DFT results

GGA-PBEsol gives a neutral N interstitial in ScIn4GaN6 in C2/m (24-atom cell, from the pure elements) a defect formation energy of 2.33 eV.

HSE06@PBE predicts that zinc aluminate spinel in Fd3̄m, No. 227 has a calculated widest gap near the Fermi level of 6.191 eV and a calculated gap between filled and empty levels of 6.191 eV.

GGA-PBEsol predicts that the (111) face of LaIn₃ intermetallic in Pm3̄m, No. 221 (8.1 Å thick film) has a surface energy of 0.88 J/m2.

PBE0@PBE gives a wurtzite zinc monosulfide(101̄0) slab in P6₃mc, No. 186 (6.7 Å thick film) an electron affinity of 3.04 eV. In experiments on ZnS (phase not stated), the electron affinity is 3.8 eV.

GGA-PBE predicts that a Fe₂SeTe(100) slab in Pmmn, No. 59 (7.8 Å thick film) has a calculated band gap of 0.00 eV.

GGA-PBEsol predicts that the (110) face of V₂MnFe intermetallic in P4/mmm, No. 123 (4.0 Å thick film) (remark: doubtful) has a surface energy of 2.96 J/m2.

LDA gives a Ga_Si center in zinc silicon nitride (ZnSiN₂) in R3m, No. 160 (1 of 7 replaced) (remark: doubtful: it includes the strain energy of another functional's geometry) a substitution energy of 1.00 eV.

GGA-PBE gives the (010) surface of HfNiGeSi in P21/m (3.7 Å film) a calculated band gap of 0.00 eV.

SevenNet-0 (machine-learned potential) predicts that a CdHgSeTe(112̄0) slab in R3m, No. 160 (8.9 Å thick film) has a surface energy of 0.13 J/m2.

r²SCAN predicts that a Mg_Sb center (site 1 of 3) in BiSb₃Se₆ in Cm, No. 8 (1 of 9 replaced) has a calculated widest gap near the Fermi level of 0.441 eV and a calculated gap between filled and empty levels of 0.000 eV.

r²SCAN predicts that TiNiGe2 in Pmn21 has an energy of formation of -0.30 eV/atom.

AM05 gives a neutral Mg-on-Zn antisite (site 2 of 2) in MgCdZn2O4 in P3m1 (32-atom cell) a calculated widest gap near the Fermi level of 0.610 eV and a calculated gap between filled and empty levels of 0.610 eV.

GGA-PBEsol gives the (11-20) surface of KGdO2 in R-3m (3.5 Å film) a net moment of 1.75 μB/atom.

GGA-PBE gives indium mononitride (InN) a lattice constant a of 3.575 Å, a lattice constant c of 5.778 Å, a density of 6.691 g/cm³, a mean distance to the nearest neighbour of 2.180 Å and a shortest distance between two atoms of 2.180 Å. In experiments on it, a = 3.533, c = 5.692 Å and the density is 6810 kg/m³, or 6.81 g/cm³ (wurtzite, 300 K).

GGA-PBEsol predicts that an AsLiN₄NaP(100) slab in I4̄, No. 82 (4.9 Å thick film) has an electron affinity of 1.98 eV.

GGA-PBE predicts that the (111) face of Mg₃Lu intermetallic in Pm3̄m, No. 221 (7.8 Å thick film) has a density of states within about 0.2 eV of the Fermi level of 0.838 states/eV per atom.

GGA-PBE predicts that a (100) film of Al2O3 (about 12 Å thick, with Sc for the outermost Al) has an ionization energy of 6.64 eV.

GGA-PBEsol gives a Sn_Sb center in a sheet of SbScSeTe₂ (1 of 7 replaced) (remark: doubtful) a work function of 5.02 eV.

LDA gives the (112̄0) face of yttrium indium nitride (Y₃In₂N₅) in R3̄m, No. 166 (6.9 Å thick film) an electron affinity of 3.50 eV.

GGA-PBEsol predicts that the (0001) surface of hcp La in P63/mmc (11.9 Å film) has a surface energy of 0.81 J/m2.

PET-OMat-S (machine-learned potential) gives tantalum niobium carbide (TaNbC₂) in P6̄m2, No. 187 a volume of 13.3 Å³/atom.

GGA-PBEsol gives the (001) face of yttrium orthotantalate (YTaO₄) in P2₁, No. 4 (10.6 Å thick film) a surface energy of 1.85 J/m2.

GGA-PBEsol gives a Te_Sb⁰ center (site 1 of 3) in a sheet of InSb₃Te₆ (20-atom supercell) a height between the outermost atoms of 7.276 Å, a mean outward shift of the defect site's first shell of neighbours of 0.022 Å and a largest shift of a host atom of 0.092 Å.

Stillinger-Weber (force field) predicts that a freestanding sheet of MoS₂Se₂W (remark: doubtful: the cell and its end members may not have kept one structure) has an energy of mixing from WSSe and MoSSe as such sheets of 0.063 meV/atom.

PBE+D3 predicts that the (112̄0) face of aluminium nitride (AlN) (7.8 Å thick film) has an ionization energy of 5.61 eV. In the lab, AlN (P63mc) shows an ionisation energy of 9.5 eV (air-exposed epitaxial film, unchanged after sputter and anneal, synchrotron ARUPS).

GGA-PBE gives a Ga_Ge center in GeSi₇ in Cm, No. 8 (1 of 4 replaced) a lattice constant a of 14.46 Å, a lattice constant b of 3.869 Å, a lattice constant c of 6.703 Å, a mean distance from the doped site to its 4 nearest neighbours of 2.402 Å and a change in volume per atom of 0.017 %.

GGA-PBEsol predicts that ruthenium palladium germanide (RuPdGe₂) in P2₁, No. 4 has a lattice constant a of 4.837 Å, a lattice constant b of 4.867 Å, a lattice constant c of 4.901 Å, a density of 10.16 g/cm³, a mean distance to the nearest neighbour of 2.496 Å and a β of the conventional cell of 91.51 °.

GGA-PBE predicts that a N_C center in zinc-blende tantalum(IV) carbide (1 of 16 replaced) has a lattice constant a of 4.823 Å, a mean distance from the doped site to its 4 nearest neighbours of 2.080 Å and a change in volume per atom of -0.380 %.

GGA-PBE gives WGeSi in Cmmm an energy of formation of -0.10 eV/atom.

r²SCAN+D3(BJ) gives a freestanding sheet of In₂SeTe in P3m1, No. 156 (1L) an energy of formation of -0.48 eV/atom.

GGA-PBE gives the (100) surface of perovskite BaZrS3 in Pnma (10.8 Å film) a surface energy of 0.50 J/m2.

GGA-PBE predicts that AsGa₆P₃Sb₂ in P1, No. 1 (remark: doubtful: it relaxed to a cell whose proportions differ from the given one's by over 8%) has a calculated widest gap near the Fermi level of 0.228 eV and a calculated gap between filled and empty levels of 0.228 eV.